Simulation summary

Task: estimate the r2SCAN meta-GGA result for a Ge vacancy near the interface of SiO2 on Si0.75Ge0.25(001) strained to Si (6.1 Å into the Si0.75Ge0.25 from interface 2, at a site bonded to 1 Ge + 3 Si) (remark: one site in one model; shallow levels aren't counted; a nearby site is lower; a lower state of another sort isn't counted).
Answer: stable charge state at the VBM of Si0.75Ge0.25 0.00 e and thermodynamically stable charge state at EF = E_CBM in Si0.75Ge0.25 -1 e

Q: What does r2SCAN meta-GGA give for Pt on Si's site near the interface of pseudomorphic Si0.75Ge0.25 on Si(001) (Si0.75Ge0.25 side of interface 1, depth 2.1 Å, 4 Si first neighbours) (remark: one site in one model; shallow levels aren't counted)?
A: The stable charge state at the VBM of Si0.75Ge0.25 is 0.00 e and the thermodynamically stable charge state at EF = E_CBM in Si0.75Ge0.25 is -1 e.